With r²SCAN+rVV10, we obtain for YbSrI$_2$F$_2$ (P4mm) a m$_e$* of 0.39 m0.
With DFT-r2SCAN, we obtain for La$_3$LiB$_2$O$_8$ (P$\bar{3}$m1) a V$_{zz}$(Li) of -0.069 ×10²¹ V/m², an asymmetry parameter of the electric field gradient at Li of 0.00, a modulus of the lithium nuclear quadrupole coupling e²Qq/h of 0.067 MHz, a highest Li NQR frequency of 0.033 MHz, a V$_{zz}$(B) of -0.39 ×10²¹ V/m² and an asymmetry parameter of the electric field gradient at B of 0.00.
Calculations on Ca$_3$Si$_4$ (P6$_3$/m) with DFT-r2SCAN yield a d$_{NN}$(Si–Si) of 2.38 Å and a first-neighbor distance r(Ca–Si) of 2.86 Å.
With r²SCAN+U, we obtain for cryolite-type sodium hexafluoronickelate(III) a V$_{zz}$(Ni) of 16.6 ×10²¹ V/m², an asymmetry parameter of the electric field gradient at Ni of 0.09, a modulus of the nickel nuclear quadrupole coupling e²Qq/h of 65.2 MHz and a highest Ni NQR frequency of 32.6 MHz.
Calculations on Sr2Pt3AgZn4 (P-4m2) with DFT-r2SCAN yield an intensity reflection coefficient at 450 nm of 51 %, an intensity reflection coefficient at 550 nm of 64 %, an intensity reflection coefficient at 633 nm of 65 % and an intensity reflection coefficient at 650 nm of 64 %.
With DFT-r2SCAN, we obtain for AgMgP (F$\bar{4}$3m) a density of states effective mass for electrons of 0.069 m0, an effective density of states in the conduction band at 300 K of 4.5e+17 cm^-3, a gap to the next-higher conduction band of 2.90 eV, an effective hole mass of 0.42 m0, a DOS effective mass m*$_{DOS}$ (holes) of 1.5 m0 and an effective DOS N$_v$ (T = 300 K) of 4.6e+19 cm^-3.
Calculations on Rb2BaZn2S4 (C2/m) with r²SCAN+rVV10 yield a m$_e$* of 0.33 m0.
With r²SCAN+U, we obtain for PdMnY$_2$O$_6$ (P2$_1$/c) an elastic constant C$_{46}$ of -3.6 GPa.
With DFT-r2SCAN, we obtain for MgCa$_3$Sr$_2$ (Cmmm) a Sr 4d contribution to N(E$_F$) in states per eV per Sr atom of 1.09 and a Ca 3d contribution to N(E$_F$) in states per eV per Ca atom of 0.77.
With r²SCAN+rVV10, we obtain for NbP2Se6 (P1) a first-neighbor distance r(P–Se) of 2.17 Å and a first-neighbor distance r(Nb–Se) of 2.55 Å.
Calculations on Mo2NiB2 (Immm) with DFT-r2SCAN yield a Mo 4d contribution to N(E$_F$) in states per eV per Mo atom of 0.57, a Ni 3d contribution to N(E$_F$) in states per eV per Ni atom of 0.40 and a B 2p contribution to N(E$_F$) in states per eV per B atom of 0.069.
Calculations on CoSc$_2$Si$_3$ (Cm) with DFT-r2SCAN yield a resistivity × MFP, worst axis of 22.8 ×10⁻¹⁶ Ω m².
With DFT-r2SCAN, we obtain for Sr2Au4Zn3Sn (P-4m2) a Sr 4d contribution to N(E$_F$) in states per eV per Sr atom of 0.47, an Au 5d contribution to N(E$_F$) in states per eV per Au atom of 0.055, a Zn 3d contribution to N(E$_F$) in states per eV per Zn atom of 0.006, a Sn 5s contribution to N(E$_F$) in states per eV per Sn atom of 0.024 and a Sn 5p contribution to N(E$_F$) in states per eV per Sn atom of 0.52.
Calculations on BaCeN2 (P63/mmc) with DFT-r2SCAN yield an electron effective mass in the ab plane of 0.72 m0 and an electron effective mass along [001] of 0.66 m0.
With r²SCAN+rVV10, we obtain for YTl$_3$Sb$_2$Te$_6$ (C2/m) a ⟨q$_{Bader}$⟩(Tl) of 0.45 e, a ⟨q$_{Bader}$⟩(Y) of 1.83 e, a ⟨q$_{Bader}$⟩(Sb) of 0.69 e and a ⟨q$_{Bader}$⟩(Te) of -0.76 e.
Calculations on Cr$_2$Tl$_2$TeSe$_6$ (C2/m) with r²SCAN+rVV10 yield a magnetization M of 0.5 μB/atom.
Calculations on CoV3O8 (Iba2) with r²SCAN+U shifted to the HSE06 gap yield a refractive index extrapolated to infinite wavelength of 2.21, an optical dielectric constant of 4.87, a n at 589 nm of 2.31, an optical birefringence (λ → ∞) of 0.094, a birefringence (λ = 589 nm) of 0.108 and a V-number of 15.
With DFT-r2SCAN, we obtain for AlHf$_4$P (I422) a modulus of elasticity in shear of 94.2 GPa, an elastic modulus of 230 GPa, a Poisson's ratio σ of 0.22, a mass per unit volume of 11.4 g/cm3, a modulus of hydrostatic compression of 139 GPa and a universal anisotropy of 0.10.
With DFT-r2SCAN, we obtain for CuIn (C2/m) a lightness (L*) of 89, a CIE 1976 a* coordinate of -2, a color parameter b* of 1 and a CIELAB chroma C* of 2.
With DFT-r2SCAN, we obtain for ZnMnS2 (P3m1) a volume per atom of 21 Å³ per atom.
Calculations on PtLaP (P6$_3$/mmc) with DFT-r2SCAN yield a volume per atom of 21 Å³ per atom.
With r²SCAN+rVV10, we obtain for Pd$_3$NbSe$_4$ (P$\bar{4}$3m) a lightness (L*) of 57, a CIE 1976 a* coordinate of -5, a color parameter b* of -10 and a CIELAB chroma C* of 11.
Calculations on Na$_3$CrBO$_7$P (P2$_1$/m) with r²SCAN+U yield an average Bader volume per Na atom of 8.4 Å3, an average Bader volume per Cr atom of 8.0 Å3, an average Bader volume per B atom of 1.7 Å3, an average Bader volume per P atom of 2.8 Å3 and an average Bader volume per O atom of 15.8 Å3.
Calculations on CaPd3Zn2 (P6/mmm) with DFT-r2SCAN yield a first-neighbor distance r(Pd–Zn) of 2.54 Å and a first-neighbor distance r(Ca–Zn) of 3.22 Å.
Calculations on FeRu (P4/mmm) with DFT-r2SCAN yield an imaginary part of the dielectric constant due to interband transitions at 3 eV of 24 and an imaginary part of the dielectric constant due to interband transitions at 5 eV of 7.5.
Calculations on Zr3RhAl3Si2 (P-62m) with DFT-r2SCAN yield an unscreened Drude ħω_p of 2.64 eV, a smallest eigenvalue of the unscreened plasma frequency tensor of 1.85 eV, a lowest plasmon frequency of 17.63 eV, a solar energy absorption of an opaque layer of 46 %, a luminous transmittance of a 10 nm thick film of 23 % and a hyperbolic bandwidth of 0.00 eV.
Calculations on K2NaCdBr5 (Cmc21) with r²SCAN+rVV10 yield an E$_{hull}$ of 26 meV atom⁻¹, an energy of cohesion of 2.92 eV atom⁻¹ and a mass per unit volume of 3.73 g/cm3.
Calculations on PuZrB4 (P6/mmm) with DFT-r2SCAN yield a number of electrons in occupied 2p states per B atom of 2.4 and a DOS-weighted average of E − E$_F$ over occupied B 2p states of -3.67 eV.
With DFT-r2SCAN, we obtain for Zn$_4$AgMn (P4/mmm) a volume per atom of 15 Å³ per atom.
Calculations on IrZr (Cmcm) with DFT-r2SCAN yield an imaginary part of the dielectric constant due to interband transitions at 3 eV of 17 and an imaginary part of the dielectric constant due to interband transitions at 5 eV of 15.
Calculations on Ga$_2$ZnTe$_2$Se$_2$ (C2) with r²SCAN+SOC yield a spin-orbit-induced spin splitting in the valence band of 0.00 meV, a k-linear spin-splitting coefficient of the valence band of 0.14 eV Å, a SOC-induced conduction-band spin splitting of 6 meV and a conduction-band spin-splitting coefficient α of 0.30 eV Å.
Calculations on SnPd$_2$Ca$_2$ (Fdd2) with DFT-r2SCAN yield a 400–700 nm absorption cross section per volume of a sphere in water in the small-particle limit of 26 μm²/μm³ and a 700–1350 nm absorption cross section per volume of a sphere in water in the small-particle limit of 4.7 μm²/μm³.